{"compound": "Ge4Si", "space_group": "I41/amd", "method": "PBEsol", "formation energy per atom [eV atom⁻¹]": 0.01}
{"compound": "YRhPO", "space_group": "P4/nmm", "method": "PBEsol", "formation energy per atom [eV atom⁻¹]": -2.14}
{"compound": "NiMoAlB2", "space_group": "C2/m", "method": "PBEsol", "formation energy per atom [eV atom⁻¹]": -0.24}
{"compound": "Cu6InO8", "space_group": "Fm-3m", "method": "HSE06", "formation energy per atom [eV atom⁻¹]": -0.60}
{"compound": "Sn3TiTe8", "space_group": "R-3m", "method": "LDA", "remark": "doubtful: it includes the strain energy of another functional's geometry", "formation energy per atom [eV atom⁻¹]": -0.23}
{"compound": "FeCo9", "space_group": "P-6m2", "method": "PBEsol", "formation energy per atom [eV atom⁻¹]": 0.02}
{"compound": "Pd5Zn2Al", "space_group": "I4/mmm", "method": "PET-OMat-S (machine-learned potential)", "formation energy per atom [eV atom⁻¹]": -0.60}
{"compound": "Ti2InN", "space_group": "R3m", "method": "HSE06", "remark": "doubtful: it includes the strain energy of another functional's geometry", "formation energy per atom [eV atom⁻¹]": -1.13}
{"compound": "Sc2Hf2N3", "space_group": "C2/m", "method": "MACE-MPA-0 (machine-learned potential)", "formation energy per atom [eV atom⁻¹]": -1.67}
{"compound": "USeO5", "space_group": "P2_1/m", "system": "two-dimensional (2D) nanosheet, number of layers: 1", "method": "r2SCAN+D4", "remark": "doubtful: it includes the strain energy of another functional's geometry", "formation energy per atom [eV atom⁻¹]": -2.17}
{"compound": "InAl3Sb2As2", "space_group": "P1", "method": "LDA", "remark": "doubtful: it includes the strain energy of another functional's geometry", "formation energy per atom [eV atom⁻¹]": -0.26}
{"compound": "CaPdNiAl5", "space_group": "Imm2", "method": "SevenNet-0 (machine-learned potential)", "formation energy per atom [eV atom⁻¹]": -0.58}
{"compound": "Pt5Cu", "space_group": "Cmmm", "method": "PBEsol", "formation energy per atom [eV atom⁻¹]": -0.08}
{"compound": "La3Rh4Ga2", "space_group": "C2/m", "method": "HSE06", "remark": "doubtful: it includes the strain energy of another functional's geometry", "formation energy per atom [eV atom⁻¹]": -0.95}
{"compound": "In2Sb4O8BrCl", "space_group": "I4/mmm", "method": "LDA", "remark": "doubtful: it includes the strain energy of another functional's geometry", "formation energy per atom [eV atom⁻¹]": -1.61}
{"compound": "CSiGe2", "space_group": "Pmn2_1", "method": "r2SCAN+rVV10", "remark": "doubtful: it includes the strain energy of another functional's geometry", "formation energy per atom [eV atom⁻¹]": 0.32}